Calculated properties

| compound | symmetry | case | method | remark | result | experiment |
|---|---|---|---|---|---|---|
| PbBrI | - | sheet | r²SCAN | - | lowest optical-branch frequency at the BZ center (negative for an imaginary mode) 59.31 cm^-1 | - |
| ordered Ta₀.₅Nb₀.₅P | C2/m, no. 12 | - | MACE-MPA-0 (machine-learned potential) | - | lowest optical-branch frequency at the BZ center (negative for an imaginary mode) -86.14 cm^-1 | - |
| cubic perovskite BaLiF₃ | - | - | GGA-PBEsol | - | lowest optical-branch frequency at the BZ center (negative for an imaginary mode) 130.8 cm^-1; ε∞ (isotropic average) 2.674; zero-frequency electronic refractive index (directional average) 1.635; signed birefringence (nε − nω) 0.000 | refractive index = 1.5 (at 589 nm) |
| 1T-PtSe2 | P-3m1 | +2% uniaxial strain along [0001] | PBE+D3(BJ) | - | lowest optical-branch frequency at the BZ center (negative for an imaginary mode) 161.2 cm^-1 | - |
| NiCoGeSi | P4mm, no. 99 | - | GGA-PBEsol | - | lowest optical-branch frequency at the BZ center (negative for an imaginary mode) 160.2 cm^-1 | - |
| GaInPAs | R3m, no. 160 | +2.4% biaxial strain parallel to (0001) | DFT-LDA | - | lowest optical-branch frequency at the BZ center (negative for an imaginary mode) 53.75 cm^-1 | - |
| Ga₂SbBi | P4mm, no. 99 | at 6 GPa | PBE+D3(BJ) | - | lowest optical-branch frequency at the BZ center (negative for an imaginary mode) 57.46 cm^-1 | - |
| MoSe₂ | - | sheet, biaxially strained in plane by +1.5% | Stillinger-Weber (force field) | - | lowest optical-branch frequency at the BZ center (negative for an imaginary mode) 166.5 cm^-1 | - |
| CdI2-type PdTe₂ | - | +1.2% biaxial strain parallel to (0001) | GGA-PBE | - | lowest optical-branch frequency at the BZ center (negative for an imaginary mode) 73.46 cm^-1 | - |
| fluorite-type In₂Pt | - | -2% biaxial strain parallel to (001) | PET-OMat-S (machine-learned potential) | - | lowest optical-branch frequency at the BZ center (negative for an imaginary mode) 118.8 cm^-1 | - |
| Ni₂Pt₂SiGe₃ | Pm, no. 6 | - | PET-OMat-S (machine-learned potential) | - | lowest optical-branch frequency at the BZ center (negative for an imaginary mode) 77.55 cm^-1 | - |
| Fe8Co7Pt | P4/mmm | - | EAM (force field) | - | lowest optical-branch frequency at the BZ center (negative for an imaginary mode) 50.45 cm^-1 | - |
| Sb₂SeTe₂ | - | sheet | PET-OMat-S (machine-learned potential) | - | lowest optical-branch frequency at the BZ center (negative for an imaginary mode) 47.01 cm^-1 | - |
| Al₂Co | Cmmm, no. 65 | - | SevenNet-0 (machine-learned potential) | doubtful: it relaxed to a cell whose proportions differ from the given one's by over 8% | lowest optical-branch frequency at the BZ center (negative for an imaginary mode) 31.12 cm^-1 | - |
| cubic LaAlO3 | Pm-3m | +0.75% biaxial strain in the (001) plane | BLYP+D4 | - | lowest optical-branch frequency at the BZ center (negative for an imaginary mode) 138.9 cm^-1 | - |
| Mo₇Nb | C2/m, no. 12 | - | RPBE | - | lowest optical-branch frequency at the BZ center (negative for an imaginary mode) 140.5 cm^-1 | - |